{"formula": "amorphous indium gallium zinc oxide with an atomic ratio of In:Ga:Zn = 2:2:1", "case": "O atom (bonded to 3 Ga at 1.89 to 1.94 Å), non-defective cell, melt-quench realization 4", "xc": "HSE06 on r2SCAN geometries", "remark": "such values missed their lab check; a learned potential made the glass", "C_Q(¹⁷O) [MHz]": 5.71}
{"formula": "amorphous indium gallium zinc oxide with an atomic ratio of In:Ga:Zn = 5:1:6", "case": "O atom (bonded to 1 In and 3 Zn at 1.98 to 2.15 Å), non-defective cell, melt-quench realization 2", "xc": "HSE06 on r2SCAN geometries", "remark": "such values missed their lab check; a learned potential made the glass", "C_Q(¹⁷O) [MHz]": 1.11}
{"formula": "amorphous In-Ga-Zn oxide (In:Ga:Zn = 1:3:2)", "case": "O atom (bonded to 2 Ga and 1 Zn; 3.54 Å from the defect) at interstitial H (charge -1; as a hydroxyl; nearest metals Ga at 2.4 Å, Zn at 2.5 Å, Zn at 2.5 Å, Zn at 2.7 Å and Ga at 2.7 Å)", "xc": "HSE06 on r2SCAN geometries", "remark": "such values missed their lab check; a learned potential made the glass; metals trap two of the electrons, and in HSE06 such forms are almost never as stable as charge +1; includes a lasting rearrangement of the glass", "C_Q(¹⁷O) [MHz]": 4.76}
{"formula": "amorphous InGaZnO4 (cooled at 270 K/ps)", "case": "O atom (bonded to 1 In, 1 Ga and 1 Zn; 2.46 Å from the defect) at an O vacancy (charge +2; the missing O was bonded to 1 In, 1 Ga and 1 Zn; nearest metals Zn at 1.7 Å, In at 2.1 Å, Ga at 2.9 Å, Zn at 3.2 Å and Zn at 3.5 Å)", "xc": "HSE06 on r2SCAN geometries", "remark": "such values missed their lab check; a learned potential made the glass; includes a lasting rearrangement of the glass", "C_Q(¹⁷O) [MHz]": 5.82}
{"formula": "amorphous In-Ga-O with In:Ga = 1:1", "case": "O atom (bonded to 3 In and 1 Ga; 2.97 Å from the defect) at interstitial H (charge -1; as H on metal; nearest metals Ga at 1.6 Å, Ga at 2.0 Å, Ga at 2.8 Å, In at 3.2 Å and In at 3.2 Å)", "xc": "HSE06 on r2SCAN geometries", "remark": "such values missed their lab check; a learned potential made the glass; usually not the lowest form at this charge", "C_Q(¹⁷O) [MHz]": 2.82}
{"formula": "amorphous indium gallium zinc oxide with an atomic ratio of In:Ga:Zn = 4:2:3", "case": "O atom (bonded to 2 In and 1 Zn; 2.98 Å from the defect) at an O vacancy holding one H (charge +1; as H on metal; the missing O was bonded to 3 In; nearest metals In at 2.1 Å, In at 2.2 Å, In at 2.4 Å, In at 3.1 Å and In at 3.2 Å)", "xc": "HSE06 on r2SCAN geometries", "remark": "such values missed their lab check; a learned potential made the glass", "C_Q(¹⁷O) [MHz]": 5.70}
{"formula": "amorphous In-Ga-Zn oxide (In:Ga:Zn = 5:1:3)", "case": "O atom (bonded to 3 In and 1 Ga at 1.86 to 2.44 Å), defect-free, quenched sample 2", "xc": "r2SCAN", "remark": "such values missed their lab check; a learned potential made the glass; the sign means little, as η is near 1", "C_Q(¹⁷O) [MHz]": 3.06, "η (EFG)": 0.94}
{"formula": "amorphous In-Ga-Zn oxide (In:Ga:Zn = 1:3:6)", "case": "O atom (bonded to 2 Ga and 1 Zn; 3.18 Å from the defect) at interstitial H (charge -1; as a hydroxyl; nearest metals Ga at 2.4 Å, Zn at 2.6 Å, In at 2.7 Å, In at 2.7 Å and Zn at 3.0 Å)", "xc": "r2SCAN", "remark": "such values missed their lab check; a learned potential made the glass; metals trap two of the electrons, and in HSE06 such forms are almost never as stable as charge +1", "C_Q(¹⁷O) [MHz]": 4.81, "η (EFG)": 0.58}
{"formula": "amorphous In-Zn-O with In:Zn = 5:1", "case": "O atom (bonded to 3 In and 1 Zn; 2.93 Å from the defect) at an O vacancy holding one H (charge +1; as H on metal; the missing O was bonded to 3 In; nearest metals In at 2.1 Å, In at 2.3 Å, In at 2.5 Å, In at 3.1 Å and In at 3.2 Å)", "xc": "HSE06 on r2SCAN geometries", "remark": "such values missed their lab check; a learned potential made the glass", "C_Q(¹⁷O) [MHz]": 3.96}
{"formula": "amorphous indium gallium zinc oxide with an atomic ratio of In:Ga:Zn = 10:1:1", "case": "O atom (bonded to 4 In at 2.13 to 2.25 Å), non-defective cell, melt-quench realization 1", "xc": "LAK on r2SCAN geometries", "remark": "such values missed their lab check; a learned potential made the glass; the sign means little, as η is near 1", "C_Q(¹⁷O) [MHz]": 2.40}
{"formula": "Ga₂O₃ in the amorphous phase", "case": "O atom (bonded to 3 Ga; 3.15 Å from the defect) at an O vacancy (charge 0; the missing O was bonded to 3 Ga; nearest metals Ga at 1.1 Å, Ga at 1.7 Å, Ga at 2.6 Å, Ga at 3.1 Å and Ga at 3.5 Å)", "xc": "r2SCAN", "remark": "such values missed their lab check; a learned potential made the glass", "C_Q(¹⁷O) [MHz]": 6.15, "η (EFG)": 0.42}
{"formula": "amorphous indium gallium zinc oxide with an atomic ratio of In:Ga:Zn = 2:1:1", "case": "O atom (bonded to 2 In and 1 Ga at 1.87 to 2.14 Å), non-defective cell, melt-quench realization 7", "xc": "LAK on r2SCAN geometries", "remark": "such values missed their lab check; a learned potential made the glass", "C_Q(¹⁷O) [MHz]": 5.45}